Calculated properties

According to PBEsol, the neutral Al_Ni defect (next to 3 Al and 9 Ni) in nickel monoaluminide (NiAl) in P-3m1, #164 (54-atom supercell) (remark: doubtful) has a net spin moment of the cell of 4.344 μB.
According to PBEsol+SOC, the C_O defect (site 3 of 3) in calcium metavanadate (CaV2O6) in C2/m, #12 (1 in every 18 substituted) has a net spin moment of the cell of 1.997 μB and a largest orbital moment on one atom, in size of 0.002 μB.
At the r2SCAN+D4 level, the neutral V_Cd defect (site 2 of 2) in MgCd2Hg2S5 in Imm2, #44 (30-atom supercell) (remark: doubtful: the moment doesn't fit the electron count, so bands are partly filled on this k-mesh) shows a net spin moment of the cell of 1.186 μB and a largest spin moment on one atom of 0.188 μB.
At the r2SCAN level, the neutral Ge_As defect in BaGeAs2O8 in C2/m, #12 (36-atom supercell) shows a net spin moment of the cell of 1 μB and a largest spin moment on one atom of 0.621 μB.
At the LDA level, the Ba_Rb defect in RbBeCl3 in C2/m, #12 (1 in every 6 substituted) (remark: doubtful) shows a net spin moment of the cell of 0.169 μB and a largest spin moment on one atom of 0.010 μB.
At the r2SCAN level, Pd substituting for Ta in double perovskite Sr2AlTaO6 in Fm-3m (1 in 4) (remark: doubtful: the moment doesn't fit the electron count, so bands are partly filled on this k-mesh) shows a net spin moment of the cell of 0.752 μB and a largest spin moment on one atom of 0.113 μB.
At the MGGAC level, the N_O defect (site 1 of 2) in tavorite FeSO4F in C2/c, #15 (1 in every 16 substituted) (remark: not the ground state) shows a net spin moment of the cell of 18.98 μB and a largest spin moment on one atom of 4.311 μB.
At the r2SCAN+D3(BJ) level, the neutral C_N defect in AgNCO in P2_1/m, #11 (32-atom supercell) shows a net spin moment of the cell of 1 μB and a largest spin moment on one atom of 0.190 μB.
At the r2SCAN+rVV10 level, the Sb_Se defect (site 2 of 2) in Ca5MnSe6 in C2/m, #12 (1 in every 18 substituted) shows a net spin moment of the cell of 14 μB and a largest spin moment on one atom of 4.641 μB.
According to r2SCAN, the neutral F_i defect in SnHfGe2O7 in C2, #5 (33-atom supercell) has a net spin moment of the cell of 1 μB and a largest spin moment on one atom of 0.226 μB.
According to r2SCAN, the W_Cd defect in wurtz-stannite Ag2CdSiS4 (1 in every 4 substituted) has a net spin moment of the cell of 2 μB and a largest spin moment on one atom of 0.981 μB.
According to r2SCAN+D4, the neutral V_O defect (site 1 of 2) in CsRbLa2O4 in P-6m2, #187 (32-atom supercell) has a net spin moment of the cell of 0.000 μB and a largest spin moment on one atom of 0.000 μB.
According to HISS, the Bi_Ru defect in Sr2TiRuO6 in Fm-3m, #225 (1 in every 4 substituted) has a net spin moment of the cell of 7 μB and a largest spin moment on one atom of 1.815 μB.
At the r2SCAN+D3(BJ) level, the Cd_Ga defect (site 2 of 4) in ordered GaSe0.75S0.25 in P-6m2, #187 (12.5% Cd doping) (remark: doubtful) shows a net spin moment of the cell of 0.221 μB and a largest spin moment on one atom of 0.073 μB.
According to rVV10, the neutral In_Hf defect (site 1 of 2) in CuInHf2O6 in R3, #146 (40-atom supercell) (remark: doubtful) has a net spin moment of the cell of 1 μB.
At the PBEsol level, the Fe_Zn defect in chalcopyrite zinc germanium diarsenide (1 in every 8 substituted) shows a net spin moment of the cell of 2 μB and a largest spin moment on one atom of 1.693 μB.